First-principles data

SrCu2AlSe4 [I-42m] by r2SCAN -> Im ε_inter at ħω = 3 eV 4.6, Im ε_inter at ħω = 5 eV 6.8
La2Rh3IrSi4 [P-4m2] by r2SCAN (remark: metallic, and in good metals electrons carry most of the heat) -> K/G 2.63, P-wave velocity V_P 5.28 km s⁻¹, transverse sound velocity 2.65 km s⁻¹, mean acoustic wave velocity 2.98 km s⁻¹, Debye temp. 341 K, κ_ph,min 0.87 W m-1 K-1
Pt4Zn4Ga3 [Immm, no. 71] by r2SCAN -> volume per atom 16 Å³/atom
La3ZnIn3 [C2/m, no. 12] by r2SCAN -> ΔH_f -0.6 eV atom⁻¹
ZrPt5Si [P4/mmm, no. 123] by r2SCAN -> reflectivity at 450 nm 62 %, reflectivity at 550 nm 57 %, reflectivity at 633 nm 59 %, reflectivity at 650 nm 60 %
Rb2VSeS2 [C2/m, no. 12] by r2SCAN+rVV10 -> ΔH_f -1.4 eV atom⁻¹
TlSrTiBr6 [Cc, no. 9] by r2SCAN+U+rVV10 -> in-plane electron effective mass 12 m0, electron effective mass for density of states calculations 7.3 m0, effective density of states in the conduction band at 300 K 4.9e+20 cm^-3, CB1–CB2 separation within the CBM spin channel 0.00 eV, ΔE from CBM to opposite-spin CBM 0.66 eV, valence-band hole effective mass 10 m0
FePt6Cu [Fm-3m, no. 225] by r2SCAN -> DOS at the Fermi level (SOC included) 0.82 per eV per atom, cohesive energy including spin-orbit coupling 5.11 eV atom⁻¹
CaY2GeC [P4/mmm, no. 123] by r2SCAN -> Im ε_inter at ħω = 0.5 eV 13, Im ε_inter at ħω = 0.75 eV 11, Im ε_inter at ħω = 1 eV 14, Im ε_inter at ħω = 1.25 eV 14, Im ε_inter at ħω = 1.5 eV 14, Im ε_inter at ħω = 2 eV 14
TaRu3 [Imm2, no. 44] by r2SCAN -> σ_abs/V for a small spherical nanoparticle in water at λ = 400–700 nm 7.2 μm²/μm³, σ_abs/V for a small spherical nanoparticle in water at λ = 700–1350 nm 2.7 μm²/μm³
ZrS2Cl2 [C2/m, no. 12] by r2SCAN+rVV10 -> average Bader volume per Zr atom 11.9 Å^3, average Bader volume per S atom 25.4 Å^3, average Bader volume per Cl atom 26.9 Å^3
Hf2CoCu [Fm-3m] by r2SCAN -> volume per atom 16 Å³/atom
CoZn2 [Cmcm, no. 63] by r2SCAN -> volume per atom 12 Å³/atom
Cu4Ag [Pmmn, no. 59] by r2SCAN -> volume per atom 13 Å³/atom
Ba5Cd2Sb4O2 [C2/m] by r2SCAN+rVV10 -> average Ba Bader charge 1.36 e, average Cd Bader charge 0.20 e, average Sb Bader charge -1.07 e, average O Bader charge -1.46 e
Rb3LiCu2Cl8 [C2/m] by r2SCAN+rVV10 shifted to the HSE06 gap -> static index of refraction (electronic only) 1.76, high-frequency dielectric constant ε_∞ 3.11, refractive index n (λ = 589 nm) 2.05, long-wavelength birefringence 0.099, optical anisotropy Δn (589 nm) 0.594, direct-transition absorption onset at α = 1 × 10⁴ cm⁻¹ 2.21 eV